Simulation summary

With HISS, we obtain for a complex of one nitrogen vacancy and 2 fluorine atoms near the interface of Si2N2O on Si(001) (at a depth of 0.2 Å in the Si from interface 1) (remark: one site in one model; not checked against measurements) an E_B (positive = exothermic binding) from 2 atomic F, same charge -1 on both sides of the reaction of 9.60 eV and a dissociation energy into 2 free F atoms, Fermi level at the CBM of Si of 10.07 eV.
With HSE06, we obtain for an O vacancy with added 2 F near the interface of amorphous Hf0.5Zr0.5O2 on amorphous SiO2 (1.2 Å into the amorphous Hf0.5Zr0.5O2 from interface 1) (remark: one site in one model; includes a wider rearrangement of the stack; not checked against measurements) an E_B (positive = exothermic binding) from 2 atomic F, same charge 0 on both sides of the reaction of 11.97 eV and an E_b relative to 2 free F atoms (positive if bound), E_F at the CBM of a-Hf0.5Zr0.5O2 of 11.97 eV.
With HISS, we obtain for an O vacancy decorated with 2 F atoms in the interfacial region of Al2O3 on In0.5Ga0.5As(110) (0.3 Å inside the amorphous Al2O3 layer, measured from interface 1 with the upper (110) face of In0.5Ga0.5As) (remark: one site in one model; includes a wider rearrangement of the stack; the carrier is trapped on other atoms nearby; not checked against measurements) a binding energy w.r.t. 2 gas-phase F atoms (positive when bound), Fermi level at the valence band edge of In0.5Ga0.5As of 9.59 eV.
Calculations on a V_S carrying 2 extra F atoms near the amorphous HfO2/single-layer MoS2 interface (1.5 Å from interface 1 in monolayer MoS2) with HSE06+D3(BJ) (remark: one site in one model; not checked against measurements) yield an E_B (positive = exothermic binding) from 2 atomic F, same charge 0 on both sides of the reaction of 8.47 eV, an E_B (positive = exothermic binding) from 2 atomic F, same charge -2 on both sides of the reaction of 8.34 eV, a binding energy (positive if bound) relative to 2 free F atoms (Fermi level at mid-gap of monolayer MoS2) of 8.47 eV and a binding energy (positive if bound) relative to 2 free F atoms (Fermi level at the CBM of monolayer MoS2) of 8.35 eV.
With HSE06, we obtain for V_O–2F complex near the interface of m-HfO2(001) on a-SiO2 (a-SiO2 side of interface 1, d = 0.6 Å) (remark: one site in one model; not checked against measurements) an E_B (positive = exothermic binding) from 2 atomic F, same charge +2 on both sides of the reaction of 4.68 eV, an E_B (positive = exothermic binding) from 2 atomic F, same charge +1 on both sides of the reaction of 8.35 eV, an E_B (positive = exothermic binding) from 2 atomic F, same charge 0 on both sides of the reaction of 10.89 eV, an E_B (positive = exothermic binding) from 2 atomic F, same charge -1 on both sides of the reaction of 10.78 eV, an E_B (positive = exothermic binding) from 2 atomic F, same charge -2 on both sides of the reaction of 11.77 eV and a binding energy (positive if bound) relative to 2 free F atoms (Fermi level at the VBM of monoclinic HfO2) of 4.68 eV.
With HSE06, we obtain for an O vacancy with added 2 F near the interface of SiO2 on the polar faces of 4H-SiC (a-SiO2, 0.7 Å from interface 2 with the C-terminated (000-1) face of 4H-SiC) (remark: one site in one model; its depth differs with its charge; not checked against measurements) an E_B (positive = exothermic binding) from 2 atomic F, same charge -1 on both sides of the reaction of 9.73 eV and a binding energy (positive if bound) relative to 2 free F atoms (Fermi level at the CBM of 4H-SiC) of 9.54 eV.
With HSE06, we obtain for an O vacancy with added 2 F near the interface of SiO2 on relaxed Si0.5Ge0.5(001) (0.0 Å into the amorphous SiO2 from interface 1) (remark: one site in one model; not checked against measurements) an E_B (positive = exothermic binding) from 2 atomic F, same charge 0 on both sides of the reaction of 9.60 eV, a binding energy w.r.t. 2 gas-phase F atoms (positive when bound), Fermi level at the valence band edge of Si0.5Ge0.5 of 9.60 eV, a binding energy vs. 2 free F atoms (bound if > 0), Fermi energy at the centre of the Si0.5Ge0.5 gap of 9.60 eV and a binding energy relative to 2 free F atoms (positive if bound), Fermi level at the CBM of Si0.5Ge0.5 of 9.60 eV.